Calculated properties

r2SCAN predicts that the (110) surface of NiBi2 (Pa-3) (9.2 Å film) has a surface energy of 0.53 J/m2.
r2SCAN gives a La₃In₂Ga₂(0 1 0) slab (C2/m, no. 12) (10.4 Å thick film) a surface energy of 0.97 J/m2.
HSE06 gives a BaFe₂Si₂(1 0 1) slab (I4/mmm, no. 139) (3.8 Å thick film) (remark: doubtful: it includes the strain energy of another functional's geometry) a surface energy of 0.46 J/m2.
r2SCAN predicts that a Co₄Pt₃Pd₂Ni(1 1 0) slab (P4/mmm, no. 123) (7.5 Å thick film) has a surface energy of 2.00 J/m2.